## intermetallic Ti4MoAl [#123]
DFT (PBEsol) results
remark: without LO-TO splitting
highest phonon wavenumber at q = 0 (without LO–TO splitting): 311 cm^-1

## fcc Ir [Fm-3m], -0.75% uniaxial strain along [111]
MGGAC results
basal-plane ρλ: 3.784 10⁻¹⁶ Ω m²
(ρλ)_c: 3.835 10⁻¹⁶ Ω m²